{"compound": "h-BN", "space_group": "P63/mmc", "system": "Be on B's site next to Be on B's site, at the measured lattice, charge +1, spin 3/2, about C1 symmetry, nucleus: N with 2 B at 1.46 Å and 1 Be at 1.67 Å, 2.55 Å from the atom with the most spin", "method": "HSE06 hybrid DFT", "principal component of A(¹⁴N) with the smallest absolute value [MHz]": -0.05, "¹⁴N principal hyperfine coupling constant (middle by magnitude) [MHz]": -1.01, "largest-magnitude principal value of the ¹⁴N hyperfine tensor [MHz]": 30.2, "part of the ¹⁴N hyperfine constant a_iso due to core-electron spin polarization [MHz]": -10.5}
{"compound": "H3PO4-assisted hydrolysis of the Si–O bond in SiF3-OTi(OH)3 (titanium silicate cluster model) in aqueous solution", "system": "microsolvated by 3 extra waters, 1 mol/L etchant, associative route, not the most favorable path found", "method": "ωB97M-V/C-PCM//B3LYP-D4", "remark": "this method missed its lab check; the metal has fewer neighbors than in many solids, so may react far more easily than its film; the metal may hold too few waters; forms with a further bridge, which can be much lower, were left out", "ΔG‡(25 °C, largest rise from reactants or any earlier minimum) [kJ/mol]": 71.8}
{"compound": "gaseous AsMe2(OSiMe3)", "system": "name: dimethyl(trimethylsiloxy)arsine", "method": "B2GP-PLYP-D3(BJ)//ωB97X-D3(BJ)", "remark": "not checked against measurements; the ion is at best metastable", "adiabatic electron affinity EA_ad (anion fragments into a weakly bound complex) [eV]": -0.33, "VDE of the anion (dissociated into weakly bound fragments) [eV]": 1.87}
{"compound": "4H-silicon carbide", "space_group": "P6_3mc", "system": "substitutional phosphorus impurity at the carbon site adjacent to a substitutional vanadium impurity at the silicon site, 4H polytype, charge +2, on the C site with 4 Si at 1.89 Å and the Si site with 4 C at 1.88 to 1.89 Å, atom: C with 3 Si at 1.89 to 1.92 Å and 1 V at 1.90 Å, 1.9 Å from the defect", "method": "HSE06 ΔSCF on r2SCAN geometries", "remark": "such values missed their lab check", "C 1s BE shift referenced to the same crystallographic site in the pristine host [eV]": 0.85, "C 1s XPS chemical shift vs. the mean of all carbon sites in the defect-free crystal [eV]": 0.82}
{"compound": "fluorinated (-111) facet of m-HfO2 (θ_F = 18.3 nm⁻²)", "system": "surface Hf atom (bonded to 4 F and 4 O; 2.2 Å below the adsorbate-free surface's top heavy atom; one of 2 alike) beside intact adsorbed benzotriazole, surface coverage 0.76 nm⁻²", "method": "PBEsol ΔSCF on r2SCAN+rVV10 geometries", "remark": "its lab check passed, but had no case like this; the surface is metastable, as it has a lower form; its calibration, in a metal, may not carry over; a bond of the surface opens; less sure for a transition metal in a compound", "Hf 4f7/2 core-level binding energy (CLBE, from the surface's pre-adsorption vacuum level, aligned to one measured peak) [eV]": 24.14}
{"compound": "elementary step CH3CHCH2* → CH3CHCH* + H* on the Al/Cu-terminated θ-CuAl2(101) surface", "method": "RPBE//rev-vdW-DF2", "E_TS − E(gas-phase reactant) [eV]": 1.38}
{"compound": "zinc-blende gallium(III) arsenide", "system": "helium interstitial (He_i), minimum-energy geometry along the jump path", "method": "r2SCAN meta-GGA", "remark": "this method missed its lab check", "elastic dipole P at charge 0, with P_ij = P δ_ij (positive for expansion of the host) [eV]": 2.0}
{"compound": "C (carbon)", "space_group": "Fd-3m", "system": "substitutional aluminum atom adjacent to a substitutional oxygen atom (Al_C–O_C), spin-1/2 center with charge -2 and roughly C1 symmetry", "method": "DD-PBE0 on HSE06 geometries", "net spin magnetization summed over all Al sites [electrons]": 0.01, "net spin magnetization summed over all C sites [electrons]": 0.88, "net spin magnetization summed over all O sites [electrons]": 0.12}
{"compound": "inward diffusion of N at the Si-terminated ZrSi2(021) surface", "system": "axes c < a < b, the most weakly bound atom of an adsorbed layer of 9.8 N atoms/nm² (6 per cell), with the others left on the surface, from its most stable site up to 2.58 Å deep to that 2.58 to 5.16 Å deep", "method": "RPBE on rescaled rev-vdW-DF2 geometries", "remark": "not checked against measurements; the layer reconstructs the surface, and other reconstructions may be lower; metastable, as a structure with one of the layer's atoms under the surface lies lower", "overall activation energy (no ZPE) [eV]": 2.25}
{"compound": "F/α-cristobalite SiO2(101) at a coverage of 4.9 nm⁻²", "system": "etch step (*O)2SiF2 + ClF3(g) → (*O)SiF3 + *OClF2 (ClF3 breaking the Si-O back bond; once the site has reacted with 1 HF), in-plane cell area of 1.63 nm²", "method": "r2SCAN+rVV10", "change in surface-normal dipole per cell with products adsorbed vs. the pre-reaction surface (outward positive) [e Å]": -0.13}
{"compound": "SiHF2 adsorbed on the Si-terminated Mo5Si3(110) surface", "method": "rev-vdW-DF2", "remark": "this method missed its lab check", "formation energy w.r.t. HF(g) + SiH4(g) + H2(g) [eV]": -3.81}
{"compound": "a Si dangling bond (backed by three O) near the interface of SiO2 on Si0.75Ge0.25(001) strained to Si", "system": "3.6 Å into the amorphous SiO2 from interface 2, total charge 0, reaction: Si• + NH3 → Si-NH2 + H", "method": "HSE06 hybrid DFT", "remark": "one path at one site in one model; the bonds that change differ from those named; more than one step, with one saddle converged; not checked against measurements", "ΔE_TS vs. DB⁰ + NH3(g) [eV]": 0.15}
{"compound": "a-InGaZnO (In:Ga:Zn = 2:1:1)", "system": "O atom (bonded to 4 In; 3.41 Å from the defect) at an O vacancy holding one H (charge -1; as H on metal; the missing O was bonded to 1 In, 2 Ga and 1 Zn; nearest metals Ga at 1.6 Å, Ga at 1.6 Å, Zn at 2.1 Å, In at 2.1 Å and In at 3.7 Å)", "method": "HSE06 on r2SCAN geometries", "remark": "such values missed their lab check; a learned potential made the glass; it may ionize in a larger cell; metals trap two of the electrons, and in HSE06 such forms are almost never as stable as charge +1; the sign means little, as η is near 1", "nuclear quadrupole coupling constant C_Q of ¹⁷O [MHz]": -3.11}
{"compound": "hydroxyl-terminated wurtzite ZnO(0001) with bridging OH at a surface density of 5.6 nm⁻²", "system": "Cl atom (in Cl2HSi; bonded to Si; Cl-Si 2.04 Å) of reacted SiHCl3 (split into Cl2HSi (on O) and Cl (on Zn)), surface coverage 0.92 nm⁻²", "method": "PBEsol ΔSCF on r2SCAN+rVV10 geometries", "remark": "its lab check passed, but had no case like this; the slab has an unscreened polarization field; the slab's own field lowers the top's lines by roughly 0.2 eV against the substrate's; other products may be lower", "Cl 2p3/2 core-level binding energy (CLBE, from the surface's pre-adsorption vacuum level, aligned to one measured peak) [eV]": 203.39}
{"compound": "interstitial La in amorphous SnO2", "system": "in charge state +3, mean value across supercells", "method": "r2SCAN meta-GGA", "remark": "a learned potential made the glass", "Bader charge of La at the transition state of migration [e]": 2.10, "net spin moment at the transition state of migration [Bohr magnetons]": 0.0, "nearest-neighbour distance of La at the migration saddle point [Å]": 2.20, "elastic strain energy of the glass network at the migration transition state [eV]": 6.50}
{"compound": "clean InP(110) slab", "system": "S atom (bonded to 2 H, and to In of the surface) of intact adsorbed H2S, surface coverage 0.68 nm⁻²", "method": "r2SCAN+rVV10", "r(S-H) [Å]": 1.37, "adsorbate–surface S–In bond length [Å]": 2.74, "Δz above the uppermost heavy atom of the adsorbate-free surface [Å]": 1.6}
{"compound": "silicon vacancy close to the Si(001)/Al2O3 interface", "system": "0.4 Å into the Si from interface 2, the lower (001) face of Si against Al2O3, at a site bonded to 2 O + 2 Si", "method": "TASK", "remark": "one site in one model; includes a wider rearrangement of the stack; the carrier is trapped on other atoms nearby; its rebonding leaves an atom further out short of a bond; not converged with the cell's size; the same calculation in HSE06 missed its lab check", "Hubbard U of the defect level, U_eff, with q = +1 as the middle charge state [eV]": 0.06, "Hubbard U of the defect level, U_eff, with q = 0 as the middle charge state [eV]": 0.92}
{"compound": "gaseous LaBr", "system": "name: lanthanum monobromide", "method": "binary-encounter-Bethe (BEB) theory on G0W0 levels//ωB97X-D3(BJ)", "remark": "not checked against measurements; a ground state's spin is unsure; spin-contaminated", "k_ion (Maxwellian electrons, k_BT = 2 eV) [m³/s]": 4.4e-15, "k_ion (Maxwellian electrons, k_BT = 3 eV) [m³/s]": 1.6e-14, "k_ion (Maxwellian electrons, k_BT = 5 eV) [m³/s]": 5.3e-14, "k_ion (Maxwellian electrons, k_BT = 10 eV) [m³/s]": 1.6e-13}
{"compound": "additional Ar atom in a-WSi2", "system": "no ZPVE, mean of per-cell values", "method": "RPBE on rescaled r2SCAN geometries", "remark": "not checked against measurements; a site's energy may be too low, if the glass itself settled; a cell of the glass isn't fully settled; the settled glass's own saddles weren't calculated, which makes the barrier unsure; a most stable site has a host atom moved to another place, and a lower one may have been missed; the chain of hops may not join up in DFT; for H in metallic glasses such barriers are mostly above the measured ones; a learned potential made the glass", "diffusivity activation energy (E_a) [eV]": 4.38}
{"compound": "1st intermediate of aq. Si-O cleavage by H3PO4 (Si(OSiH3)(OH)2-OSiH3, cluster model for SiO2)", "system": "1 further explicit water, etchant at 1 mol/L, associative path; at this point: adduct", "method": "B3LYP-D4/C-PCM", "Si-O bond distance (bond to the leaving group) [Å]": 1.650}
{"compound": "N vacancy plus O close to the interface between Si3N4 and a polar face of GaN", "system": "6.0 Å inside GaN from interface 2, Si3N4/GaN on the (000-1) N face", "method": "HISS", "remark": "one site in one model; not checked against measurements", "O binding energy at fixed charge state q = +1 (free-atom reference, positive = bound) [eV]": 8.13, "oxygen binding energy referenced to the free atom (Fermi energy at the GaN valence-band maximum, positive if favourable) [eV]": 6.70, "O removal energy referenced to the free atom at E_F = (E_c + E_v)/2 of GaN (positive if bound) [eV]": 8.13, "energy gain on capture of a neutral O atom from vacuum (Fermi level at the GaN conduction-band minimum, positive if exothermic) [eV]": 7.30}
{"compound": "amorphous InGaZnO4 with a surface OH density of 6.9 nm⁻²", "system": "band of the rock of SiH3 bonded to O (mixed with the skeletal bend at SiH3 bonded to O; 2 modes per cell) at the reacting site after the step O-H* + SiH3(NiPr2) → O-SiH3* + HNiPr2, simulation cell of 1.2 nm²", "method": "rev-vdW-DF2", "remark": "not checked against measurements; one small patch, and a learned potential made the glass; the product may have lower forms", "surface-normal component of the infrared intensity per cell [km/mol]": 19}
{"compound": "the aqueous oxidation of the Si-Si bond of Si(OH)3-Si(GeH3)3 (a cluster model of SiGe) by peracetic acid", "system": "3 further explicit waters, etchant at 1 mol/L, multistep oxidation", "method": "LC-ωPBE-D3(BJ)/SMD//B3LYP-D4", "remark": "this method missed its lab check; in ωB97M-V/SMD it lies below a neighboring minimum, so is no barrier from that side", "TS2 free energy referenced to the free reactants (H-transfer step, T = 25 °C) [kJ/mol]": 56.0}
{"compound": "a-InGaZnO (In:Ga:Zn = 2:1:2)", "system": "Ga atom (bonded to 4 O at 1.82 to 1.88 Å) (the higher in coupling of 2 such), melt-quench model no. 5, without defects", "method": "r2SCAN with semicore states", "remark": "such values missed their lab check; a learned potential made the glass", "⁷¹Ga quadrupolar coupling constant C_Q [MHz]": 20.9}